crystal, system, theory, remark, thermodynamic charge-state transition energy (0/-1) measured from the valence band top of amorphous In2O3 [eV], thermodynamic charge-state transition energy (-1/-2) measured from the valence band top of amorphous In2O3 [eV]
interstitial O near the a-HfO2/a-In2O3 interface, "at a depth of 3.0 Å in amorphous HfO2 from interface 2, bonded to 3 Hf + 1 O for q = 0 and to 3 Hf for q = -2", HISS, one site in one model; a metastable level in HSE06; the same calculation in HSE06 missed its lab check, 2.76, 1.68